DFT results

rhombohedral NiZrW3O12 (R-3) by HSE06 hybrid DFT (remark: the magnetic order is undecided) => maximum local magnetic moment 1.75 μB, spontaneous magnetization 0.07 T, ferromagnetic stabilization energy relative to the lowest competing magnetic order 0.0 meV per magnetic atom
monoclinic Ta5V16S40 (Pm) by r2SCAN meta-GGA => maximum local magnetic moment 1.75 μB, spontaneous magnetization 0.00 T, ferromagnetic stabilization energy relative to the lowest competing magnetic order -9 meV per magnetic atom
2H-tantalum diselenide by r2SCAN+D4 (remark: the magnetic order is undecided) => maximum local magnetic moment 0.40 μB, spontaneous magnetization 0.14 T, abs((N_↑ − N_↓)/(N_↑ + N_↓)) at E_F 37 %, ferromagnetic stabilization energy relative to the lowest competing magnetic order 2 meV per magnetic atom
rhombohedral KPb12MoS14 (R-3) by r2SCAN meta-GGA (remark: the magnetic order is undecided) => maximum local magnetic moment 2.08 μB, spontaneous magnetization 0.05 T, ferromagnetic stabilization energy relative to the lowest competing magnetic order 1 meV per magnetic atom